First-principles data

formula, space group, theory, result
C₁₀H₂₀Cl₃NbO₂, P1̄, r²SCAN+rVV10, Nb-site V_zz 14.3 ×10²¹ V/m²; Nb-site field-gradient asymmetry parameter 0.81; Nb quadrupolar coupling constant C_Q (absolute value) 111 MHz; highest ν_NQR(Nb) 17.4 MHz
TlGa2F9, P321, DFT (r2SCAN), Tl-site V_zz -13.0 ×10²¹ V/m²; Tl-site field-gradient asymmetry parameter 0.00; Ga-site V_zz -0.61 ×10²¹ V/m²; Ga-site field-gradient asymmetry parameter 0.00; Ga quadrupolar coupling constant C_Q (absolute value) 2.54 MHz; highest ν_NQR(Ga) 1.27 MHz
intermetallic Y₂Au₂In, P4/mbm, DFT (r2SCAN), Y-site V_zz 5.08 ×10²¹ V/m²; Y-site field-gradient asymmetry parameter 0.82; In-site V_zz 6.94 ×10²¹ V/m²; In-site field-gradient asymmetry parameter 0.00; In quadrupolar coupling constant C_Q (absolute value) 130 MHz; highest ν_NQR(In) 21.6 MHz
SrLa₃As₄ (strontium lanthanum arsenide), P2/c, r²SCAN+rVV10, Sr-site V_zz 0.65 ×10²¹ V/m²; Sr-site field-gradient asymmetry parameter 0.09; Sr quadrupolar coupling constant C_Q (absolute value) 4.78 MHz; highest ν_NQR(Sr) 0.796 MHz
intermetallic Y₂Mg₁₇Ru₄, I4̄2m, DFT (r2SCAN), Y-site V_zz 3.42 ×10²¹ V/m²; Y-site field-gradient asymmetry parameter 0.23; Ru-site V_zz 11.7 ×10²¹ V/m²; Ru-site field-gradient asymmetry parameter 0.12; Ru quadrupolar coupling constant C_Q (absolute value) 130 MHz; highest ν_NQR(Ru) 38.9 MHz
SrPd₂SbAs, I4/mmm, DFT (r2SCAN), Sr-site V_zz -0.03 ×10²¹ V/m²; Sb-site V_zz 11.3 ×10²¹ V/m²; Sb-site field-gradient asymmetry parameter 0.00; Sb quadrupolar coupling constant C_Q (absolute value) 148 MHz; highest ν_NQR(Sb) 44.3 MHz; As-site V_zz -11.3 ×10²¹ V/m²
ordered Ba₀.₇₅Ca₀.₂₅Ag, P4/mmm, DFT (r2SCAN), Ca-site V_zz 2.99 ×10²¹ V/m²; Ca-site field-gradient asymmetry parameter 0.00; Ca quadrupolar coupling constant C_Q (absolute value) 2.95 MHz; highest ν_NQR(Ca) 0.632 MHz
intermetallic CaAg₂Ga, R3̄m, DFT (r2SCAN), Ga-site V_zz 7.63 ×10²¹ V/m²; Ga-site field-gradient asymmetry parameter 0.00; Ga quadrupolar coupling constant C_Q (absolute value) 31.5 MHz; highest ν_NQR(Ga) 15.8 MHz
Y₃Cu₄B₄C₃, I4/mmm, DFT (r2SCAN), Cu-site V_zz 0.56 ×10²¹ V/m²; Cu-site field-gradient asymmetry parameter 0.93; Cu quadrupolar coupling constant C_Q (absolute value) 2.95 MHz; highest ν_NQR(Cu) 1.68 MHz
Cu2Au4GaSb, R-3m, DFT (r2SCAN), Cu-site V_zz 1.77 ×10²¹ V/m²; Cu-site field-gradient asymmetry parameter 0.00; Cu quadrupolar coupling constant C_Q (absolute value) 9.40 MHz; highest ν_NQR(Cu) 4.70 MHz; Ga-site V_zz 1.98 ×10²¹ V/m²; Ga-site field-gradient asymmetry parameter 0.00
intermetallic MnPd₁₂Au₃, P4/mmm, DFT (r2SCAN), Mn-site V_zz -0.40 ×10²¹ V/m²; Mn-site field-gradient asymmetry parameter 0.00; Mn quadrupolar coupling constant C_Q (absolute value) 3.16 MHz; highest ν_NQR(Mn) 0.947 MHz
Sr₂Cu₂O₅ (strontium copper oxide), Pbam, DFT (r2SCAN), Sr-site V_zz -2.14 ×10²¹ V/m²; Sr-site field-gradient asymmetry parameter 0.99; Sr quadrupolar coupling constant C_Q (absolute value) 15.8 MHz; highest ν_NQR(Sr) 2.41 MHz; Cu-site V_zz -8.95 ×10²¹ V/m²; Cu-site field-gradient asymmetry parameter 0.11